## Sc2Cr3S12 (C2/m), (11-1) surface
r2SCAN meta-GGA results
surface energy per unit area: 0.43 J m⁻²

## Mn4NiPt3 (I4/mmm), (101) surface
r2SCAN meta-GGA results
surface energy per unit area: 1.80 J m⁻²